Calculations on the pre-reaction adduct of MoOCl$_{4}$ with the OSiH$_{2}$OSiH$_{2}$OSiH$_{2}$OSiH$_{2}$ ring en route to MoO(OSiH$_{2}$OSiH$_{2}$OSiH$_{2}$OSiH$_{2}$Cl)Cl$_{3}$ in the gas phase (singlet; second reactant: a molecular model of a siloxane ring of four Si; surface modeled: silica) with ωB97X-D3(BJ) yield a Mo–Cl distance (bond broken in the reaction) of 2.29 angstrom, a Mo-Cl Mayer bond order (bond broken by the reaction) of 1.05, a Si–O distance (bond broken in the reaction) of 1.68 angstrom, a Si-O Mayer bond order (bond broken by the reaction) of 0.94, a r_Mo–O (bond formed during the reaction) of 2.58 angstrom and a MBO(Mo–O) for the bond formed during the reaction of 0.15.

Calculations on Pca2_1 HfO$_{2}$:Mo with 6.25% Mo and 3.12% charge-compensating vacancies, both on the cation sublattice (unstressed, one Hf$_{29}$Mo$_{2}$O$_{64}$ SQS, uniform polarization inversion, SA-type oxygen displacement across the cation planes, Pbcm structure on the path) with HSE06 on r2SCAN+rVV10 geometries (remark: not checked against measurements) yield a transition-state energy for polarization switching, relative to the initial polar state of 179.0 meV per formula unit.

Calculations on the monocation [Cd(C$_{3}$H$_{4}$N$_{2}$)(OH)(H$_{2}$O)$_{4}$]⁺ in water solution (octahedral, singlet, ligand bound by 1 ring N, protonated at ring N; ligand, in any protonation state: imidazole) with ωB97M-V/SMD//B3LYP-D4 with no outer waters yield a Cd-N(ring) bond order (Wiberg) of 0.19, a Wiberg bond order of the Cd–hydroxide bond of 0.26, a smallest Cd–O(water) Wiberg bond index (WBI) of 0.06 and a largest Cd–O(water) Wiberg bond index of 0.07.

Calculations on the adsorbed product of the step Hf(NMe2)4 → Hf(NMe2)3* + NMe2* on clean (100) surface of TiN (coverage = 0.86/nm2) with r2SCAN on r2SCAN+rVV10 geometries (remark: the program warned about the relaxation's electronic state; the product may have lower forms) yield a work function with the adsorbate present of 2.24 eV.

Calculations on Al(EtCp)(CH3)2 adsorbed on Al/Ni-terminated NiAl(110) with detailed balance with unit sticking on optB88-vdW//rev-vdW-DF2 (remark: the same calculation in rev-vdW-DF2 missed its lab check on binding energies) yield a log10 k$_{des}$ (s⁻¹) at 200 °C of 8.0, a log10 k$_{des}$ (s⁻¹) at 300 °C of 10.1 and a log10 k$_{des}$ (s⁻¹) at 400 °C of 11.4.

With PBEsol (partly with r2SCAN force constants) + T-matrix and Boltzmann transport, we obtain for $\mathrm{C_{Sn}}$ in tetragonal rutile SnO$_{2}$ (uncharged, C shifted off its lattice site, akin to an interstitial next to a vacancy, 1E20 defects per cm³, mean over directions) (remark: the same calculation in r2SCAN missed its lab check) a κ$_{L}$ reduction at room temperature of 48 % and a 300 K thermal resistivity rise due to defects of 24 m K/kW.

With r2SCAN meta-GGA, we obtain for HfSb$_{2}$ (space group P4/nmm) (r2SCAN-optimized geometry) a (ρ₀λ)_a, constant mean free path of 14.4 ×10⁻¹⁶ Ω m², a resistivity–mean free path product for transport along c, constant-λ approximation of 51.2 ×10⁻¹⁶ Ω m² and a resistivity scaling figure of merit ρλ (constant-λ approximation, from orientation-averaged σ) of 19.0 ×10⁻¹⁶ Ω m².

With RPBE on rescaled r2SCAN geometries, we obtain for a freestanding 1.07 nm thick membrane with (0001) surface orientation, made of Ru (space group P6$_{3}$/mmc) (5 layers of atoms, upper face decorated with ordered chlorine adatoms at an areal density of 7.9 nm⁻²) a density of states at the Fermi energy per conductor atom of 1.19 states/(eV atom).

With r2SCAN on HSE06 geometries, we obtain for Se on O's site in α-quartz SiO2 (space group P3221) (charge +1, spin 1/2, about C1 symmetry, nucleus: O with 2 Si at 1.58 to 1.62 Å, 3.12 Å from the atom with the most spin) a C$_{Q}$(¹⁷O) of -5.03 MHz and a spin-up minus spin-down electron count in the atom's Voronoi cell of 0.028 electrons.

With DD-RSH-CAM, we obtain for O on F's site in alpha-AlF3 (space group R-3c) (remark: this method missed its lab check) a most positive stable charge of 1 e and a minimum stable charge state of -1 e.

Calculations on gaseous Ru(C2Me2)(CO)3⁺ (doublet, cation of: (2-butyne)tricarbonylruthenium) with ωB97X-D3(BJ) yield a minimum center–ligand bond length r(Ru–C) of 1.938 angstrom, a max. central atom-ligand distance d(Ru-C) of 2.335 angstrom, a min ∠C-Ru-C of 92 °, a largest angle subtended at Ru by two C atoms of 177 °, a smallest C-Ru-C2Me2 angle of 88 degrees and a largest C-Ru-C2Me2 angle of 180 degrees.

With TASK, we obtain for silicon dangling bond backed by one germanium, one oxygen and one silicon atom near the interface of HfO$_{2}$/SiO$_{2}$ on Si$_{0.5}$Ge$_{0.5}$(001) strained to the silicon lattice (Si$_{0.5}$Ge$_{0.5}$ side of interface 4, the lower (001) face of Si$_{0.5}$Ge$_{0.5}$ against SiO$_{2}$, 0.4 Å in) (remark: one site in one model; shallow levels aren't counted) a preferred charge state in the p-type limit (Fermi level at the Si$_{0.5}$Ge$_{0.5}$ VBM) of 0.00 e and a stable charge state at the CBM of Si$_{0.5}$Ge$_{0.5}$ of -1 e.

With LDA on r2SCAN+rVV10 geometries, we obtain for an isolated slab with 6 metal-atom layers built from bulk ferroelectric Pca21 Hf$_{0.5}$Zr$_{0.5}$O$_{2}$ in the (100) orientation (polar axis: c, ordering: alternate Hf and Zr planes, adsorbate loading per face: 1 NH$_{3}$ per 26 Å²) (remark: not checked against measurements; sensitive to the arrangement of H) a ΔE$_{vac}$ (P+ surface minus P− surface) of -0.20 eV.

Calculations on the reaction Mo(CO)6 → MoC6O6(NH2)* (in which the surface's Si-N bond parts, with what it took from the surface in brackets) at a full inhibitor layer of methanesulfonic acid (bound by MeSO3H + NH2* → CH3SO3* + NH3; 3.4 per nm²), less one molecule per cell, on amorphous Si3N4 with 4.3 NH2 and 4.3 NH per nm² (1.16 nm² cell, gas at 10 Pa) with transition-state theory on r2SCAN+rVV10 (remark: not checked against measurements; its edge-sharing tetrahedra may be unusually reactive; one patch of a glass that a learned potential made; the slab has a lower form; with estimated vibrations) yield a lg(A/s⁻¹) for the forward reaction of the adsorbed reactant, T = 250 °C of 12.2 and a base-10 logarithm of the unimolecular rate constant from the adsorbed state in s⁻¹ at 250 °C of -7.4.

Calculations on N on O's site in amorphous In2O3 (at an O site originally bonded to In at 2.10 Å, In at 2.18 Å, In at 2.21 Å, In at 2.22 Å) with r2SCAN meta-GGA (remark: a learned potential made the glass; not checked against measurements, and a related check on crystals missed; a single hole may be bound too weakly; one site in one model) yield an effective correlation energy U of -0.23 eV.

Calculations on an O atom (bonded to 1 In and 2 Ga at 1.84 to 2.10 Å) in a-In-Ga-O (cation ratio In:Ga = 1:1) (melt-quench model no. 4, without defects) with r2SCAN with semicore states (remark: such values missed their lab check; a learned potential made the glass) yield a C_Q(¹⁷O) of 5.45 MHz.